HISS predicts that a neutral O vacancy (site 5 of 8) in Mg3In2SnO8 in Cm (28-atom cell) (remark: doubtful) has a calculated largest eigenvalue gap in the neighborhood of the Fermi level of 1.959 eV.